{"formula": "hübnerite (MnWO₄)", "xc": "r2SCAN+rVV10", "spin moment of Mn [μB]": 4.05, "lab value": "ordered moment 4.42 μB (for Mn)"}